First-principles data

crystal  space group  theory  remark  magnetic moment [Bohr magnetons per atom]
ZnIr₂Ge  Fm3̄m  DFT-r2SCAN  -  0.00
CrLi₂I₆  C2/m  r2SCAN+rVV10  the magnetic order is undecided  0.00
InHf₂B₂  P6̄m2  r2SCAN+rVV10  -  0.00
Sn₃NiAc  Cmmm  DFT-r2SCAN  -  0.00